Calculated properties

Mg-doped Σ5 (310)[001] symmetric tilt grain boundary of bcc Mo, substituting on the most open Mo site, one solute atom per 0.78 nm²; r2SCAN (remark: this method missed its lab check); impurity segregation energy with respect to the substitutional position in bulk Mo (negative = attractive) -0.23 eV